Computed values

According to HSE06 hybrid DFT, a Sn_In center in a sheet of indium monosulfide (InS) (1 in 18) has an ionization potential (IP) of 4.7 eV.